Q: What does r2SCAN meta-GGA give for BONH2 (space group Pna21)?
A: The theoretical band gap is 6.08 eV.